First-principles data

Calculations on trigonal CsRbTl₂Te₂ (P3̄m1) with r2SCAN+rVV10 yield a nearest neighbours (Tl–Te) of 3.33 Å, a nearest neighbours (Rb–Tl) of 3.74 Å and a nearest neighbours (Cs–Rb) of 3.93 Å.